Calculated properties

- LaMgIrZn2 [Imm2]: r2SCAN nearest neighbours (Ir–Zn) 2.53 Å, nearest neighbours (Zn–Zn) 2.69 Å, nearest neighbours (Mg–Zn) 2.71 Å, nearest neighbours (La–Ir) 3.02 Å
- HfPd14In [P4/mmm]: r2SCAN nearest neighbours (Hf–Pd) 2.77 Å, nearest neighbours (Pd–Pd) 2.78 Å, nearest neighbours (Pd–In) 2.80 Å
- FeRuIr2 [I4/mmm]: r2SCAN nearest neighbours (Fe–Ru) 2.67 Å, nearest neighbours (Ir–Ir) 2.67 Å
- Ta6WFe5 [Cmmm]: r2SCAN nearest neighbours (Ta–Fe) 2.63 Å, nearest neighbours (Ta–W) 2.70 Å
- Ba3Mg3Ag2 [Pnma]: r2SCAN nearest neighbours (Mg–Ag) 2.87 Å, nearest neighbours (Ba–Mg) 3.45 Å, nearest neighbours (Ba–Ag) 3.49 Å
- Dy5NiPb3 [P63/mcm]: r2SCAN nearest neighbours (Dy–Ni) 2.73 Å, nearest neighbours (Dy–Pb) 3.17 Å
- C2H6N8O4 [P-1]: r2SCAN+rVV10 nearest neighbours (H–N) 1.01 Å, nearest neighbours (C–H) 1.09 Å, nearest neighbours (O–N) 1.21 Å, nearest neighbours (N–N) 1.29 Å, nearest neighbours (C–N) 1.32 Å
- Ti10Ni9Sb10 [P1]: r2SCAN nearest neighbours (Ti–Ni) 2.49 Å, nearest neighbours (Ni–Sb) 2.51 Å
- ZnAs [P-1]: r2SCAN nearest neighbours (Zn–As) 2.44 Å
- C14H14Mn2NO8P [P-1]: r2SCAN+rVV10 nearest neighbours (H–C) 1.09 Å, nearest neighbours (C–O) 1.15 Å, nearest neighbours (N–C) 1.50 Å, nearest neighbours (N–P) 1.62 Å, nearest neighbours (Mn–C) 1.77 Å
- Ni2IrB [Cmcm]: r2SCAN nearest neighbours (Ni–B) 2.04 Å, nearest neighbours (Ir–B) 2.16 Å
- LiGdP2S6 [P-1]: r2SCAN nearest neighbours (P–S) 1.99 Å, nearest neighbours (Li–S) 2.52 Å, nearest neighbours (Gd–S) 2.78 Å
- Li6Ag5Zn [C2/m]: r2SCAN nearest neighbours (Li–Ag) 2.70 Å, nearest neighbours (Li–Zn) 2.73 Å
- CaRh2GaP [I4mm]: r2SCAN nearest neighbours (Rh–P) 2.32 Å, nearest neighbours (Rh–Ga) 2.48 Å, nearest neighbours (Ca–Ga) 3.14 Å
- KSn3Cl7 [C2/m]: r2SCAN+rVV10 nearest neighbours (Sn–Cl) 2.79 Å, nearest neighbours (K–Cl) 3.09 Å
- Nb2Ni9Zn [P4/mmm]: r2SCAN nearest neighbours (Nb–Ni) 2.50 Å, nearest neighbours (Ni–Ni) 2.52 Å, nearest neighbours (Ni–Zn) 2.52 Å
- Al2O3 [P-31c]: r2SCAN nearest neighbours (Al–O) 1.83 Å
- Pb8Te [I4/mmm]: r2SCAN nearest neighbours (Pb–Pb) 3.47 Å, nearest neighbours (Pb–Te) 3.50 Å
- LaRhPt [P-6m2]: r2SCAN nearest neighbours (Rh–Pt) 2.52 Å, nearest neighbours (La–Rh) 3.23 Å
- Hf2PdPt3 [P4mm]: r2SCAN nearest neighbours (Hf–Pt) 2.77 Å, nearest neighbours (Pd–Pt) 2.78 Å, nearest neighbours (Pt–Pt) 2.80 Å
- CsRbNbF6 [P-31c]: r2SCAN nearest neighbours (Nb–F) 1.99 Å, nearest neighbours (Rb–F) 2.85 Å, nearest neighbours (Cs–F) 2.96 Å
- Sr2SeAt2 [P-3m1]: r2SCAN+rVV10 nearest neighbours (Sr–Se) 3.17 Å, nearest neighbours (Sr–At) 3.34 Å
- RbTlVI6 [P312]: r2SCAN+U+rVV10 nearest neighbours (V–I) 2.84 Å, nearest neighbours (Tl–I) 3.02 Å, nearest neighbours (Rb–I) 3.57 Å
- Ba3CdU2S9 [P-3m1]: r2SCAN+rVV10 nearest neighbours (U–S) 2.52 Å, nearest neighbours (Cd–S) 2.59 Å, nearest neighbours (Ba–S) 3.55 Å
- Hf6RhIn2 [P-62m]: r2SCAN nearest neighbours (Hf–Rh) 2.65 Å, nearest neighbours (Hf–In) 3.01 Å
- In3Se4 [C2/m]: r2SCAN+rVV10 nearest neighbours (In–Se) 2.69 Å
- Na4LiOsO6 [C2/m]: r2SCAN nearest neighbours (Os–O) 1.84 Å, nearest neighbours (Li–O) 2.08 Å, nearest neighbours (Na–O) 2.29 Å
- Ti5Pd6Sn [Immm]: r2SCAN nearest neighbours (Ti–Pd) 2.69 Å, nearest neighbours (Pd–Sn) 2.81 Å
- La3As2P [Immm]: r2SCAN+rVV10 nearest neighbours (La–P) 3.04 Å, nearest neighbours (La–As) 3.07 Å
- Pt5Ge2 [C2/c]: r2SCAN nearest neighbours (Pt–Ge) 2.46 Å
- ScAgAlSn [Pmmm]: r2SCAN nearest neighbours (Ag–Al) 2.98 Å, nearest neighbours (Sc–Sn) 2.98 Å
- Am2(CN2)3 [C2/m]: r2SCAN nearest neighbours (C–N) 1.21 Å, nearest neighbours (Am–N) 2.41 Å